First-principles data

DFT (r2SCAN) predicts that rhombohedral LaLuAl2O6 (R32, #155) has a mean electron mass of 1.54 m_e. DFT (PBE) predicts that monoclinic MgZn5O6 (Cm, #8) has a mean electron mass of 0.18 m_e. DFT (PBEsol) gives monoclinic Sn3GeSi2N8 (Pm, #6) (under biaxial strain of +3% in the (001) plane) a mean electron mass of 0.23 m_e. DFT (PBEsol) gives monoclinic SnSi4C5 (Cm, #8) (under uniaxial strain of +1% in the [010] direction) (remark: doubtful) a mean electron mass of 0.29 m_e. DFT (PBEsol) gives KLiNb2O6 (C2) (+1.6% biaxial strain in the (001) plane) (remark: doubtful) a mean electron mass of 4.27 m_e. DFT (PBE) predicts that monoclinic B6N5P (Cm, #8) (+2.4% biaxial strain in (001), no Poisson relaxation) has a mean electron mass of 0.47 m_e. rev-vdW-DF2 predicts that cubic In2Sn2O7 (Fd-3m, #227) has a mean electron mass of 0.14 m_e. DFT (PBEsol) gives hexagonal KSrCO3F (P-6m2, #187) (under uniaxial strain of -0.75% in the [0001] direction) a mean electron mass of 0.60 m_e. DFT (LDA) predicts that orthorhombic Ge2SSe (Pmn2_1, #31) has a mean electron mass of 0.28 m_e. DFT (PBE) gives Ba2SnTiO6 (P4/mmm) (+4.5% shear strain between [100] and [001]) a mean electron mass of 0.38 m_e. DFT (r2SCAN) gives CsPbBrCl2 perovskite (P4/mmm, #123) a mean electron mass of 0.22 m_e. TPSS gives Al2NP (P-6m2) a mean electron mass of 0.18 m_e. DFT (LDA) gives monoclinic MgZnSi2N4 (Pc, #7) (at 5 GPa) a mean electron mass of 0.36 m_e. DFT (LDA) predicts that triclinic CdVAsO6 (P-1, #2) has a mean electron mass of 2.86 m_e. BLYP gives orthorhombic K2Te3 (dipotassium tritelluride) (Pnma, #62) (+1.2% shear deformation between [010] and [001]) a mean electron mass of 0.24 m_e. DFT (PBEsol) gives monoclinic NaLi2F3 (P2/m, #10) a mean electron mass of 0.72 m_e.